Computed values

harmonic transition-state theory on RPBE//rev-vdW-DF2 run on the reaction Ti(NH3)CpCl2* → Ti(NH3)CpCl* + Cl* on N/Ti-terminated TiN(100) (remark: a lower minimum than the products' lies just after the saddle) finished: log10 of the backward rate constant in s⁻¹ (300 °C, per site at unit coverages) = 8.6
harmonic transition-state theory on r2SCAN+rVV10//rev-vdW-DF2 run on the reaction NH3* + F* → NH2* + HF* on Si-terminated Mo5Si3(110) (remark: the same calculation in rev-vdW-DF2 missed its lab check on barriers) finished: log10 of the backward rate constant in s⁻¹ (300 °C, per site at unit coverages) = 7.3